Calculated properties

Compound & Symmetry & Case & Theory & Result \\
\hline
Cd$_{2}$SeTe(11$\bar{2}$0) slab & P3m1 & 8.9 Å film & TPSS & ionization energy 5.62 eV \\
Sb2S3 & Pnma & sheet, 1 layer & PBE+D3 & CBM depth below vacuum 4.53 eV \\